DFT results

V_O in a-Ga-Zn-O (Ga:Zn = 1:5), 150-atom sample no. 2 / r²SCAN + transition-state theory (remark: a learned potential made the glass; not checked against measurements) / log10 of the defect's diffusivity in cm²/s (at 100 °C, Fermi level at the conduction band minimum, with trapping at charge 0) -24.6 / log10 of the defect's diffusivity in cm²/s (at 200 °C, Fermi level at the conduction band minimum, with trapping at charge 0) -19.6 / log10 of the defect's diffusivity in cm²/s (at 300 °C, Fermi level at the conduction band minimum, with trapping at charge 0) -16.4 / log10 of the defect's diffusivity in cm²/s (at 400 °C, Fermi level at the conduction band minimum, with trapping at charge 0) -14.1
initially bare amorphous HfO2, after adsorbing 10.0 HCl per nm², removal of one surface atom as H2O(g), 1.20 nm² cell / r²SCAN+rVV10 (remark: not checked against measurements; a rebuilt layer, which a real surface needn't reach; an upper bound; one patch of a glass that a learned potential made) / removal energy (at the easiest site found, with any ligands taken from the surface) 1.02 eV
bare Ru(0001), ordered monolayer of the carboxylic acid C13H26O2 (R-COOH → RCOO* + ½ H2, R = dodecyl), 4.54 molecules per nm², 2 per cell / optB88-vdW on rev-vdW-DF2 geometries (remark: not checked against measurements) / reaction energy per molecule (from the uncoated surface and the gas, negative if favourable) -2.82 eV
wurtzite-structure AlN containing 16.7 at.% zinc and 16.7 at.% zirconium relative to total cations, (0001) film at +1% biaxial strain, one quasi-random Al32Zn8Zr8N48 cell / r²SCAN+rVV10 (remark: not checked against measurements) / longitudinal sound speed along c at open circuit 8.28 km/s
monoclinic InGaZnO$_{4}$ (indium gallium zinc oxide) (P2/m), antimony replacing gallium, Ga and Zn ordered in rows, charge +1, spin 1/2, about Cs symmetry, nucleus: Ga with 5 O at 1.85 to 2.24 Å, 3.43 Å from the atom with the most spin, mean of 2 alike / DD-PBE0 on HSE06 geometries (remark: this charge is never the stable one; the isotropic part lacks core polarization) / isotropic ⁶⁹Ga hyperfine coupling a 137 MHz / axial ⁶⁹Ga hyperfine coupling b (A∥ = a + 2b) 5.75 MHz
tetragonal W$_{2}$N (tungsten nitride) (I4$_{1}$/amd), diffusion of interstitial copper / r2SCAN (remark: not checked against measurements; the host's order may not be its lowest; the ideal crystal is unstable in this method) / migration barrier (within the (001) plane) 2.45 eV / migration barrier (in all three dimensions) 2.57 eV / solution energy at the highest saddle (against bulk Cu) 6.67 eV / energy of the true interstitial above the lowest form, where it takes a host atom's site 0.26 eV / migration barrier as a true interstitial, never resting on a host atom's site 2.31 eV
water-solvated [Cu(C$_{2}$H$_{2}$O$_{2}$S)(H$_{2}$O)$_{3}$] complex, square pyramidal, doublet, ligand bound by 1 carboxyl O and 1 thiol S; ligand, in any protonation state: thioglycolate / ωB97M-V/SMD//B3LYP-D4 with 12 explicit outer waters / total intrinsic atomic orbital charge on the outer waters 0.00 e
rutile-structured TiO$_{2}$ with Ti-site co-substitution of 1 Al and 1 Ta per 8-f.u. supercell, lowest arrangement found, (110) film at -2% biaxial strain, space group Cm / r²SCAN+rVV10 (remark: not checked against measurements; for one orientation of the dopants) / share of O in the valence band edge 0.98 / share of Ti in the conduction band edge 0.84 / share of O in the conduction band edge 0.08 / share of Ta in the conduction band edge 0.07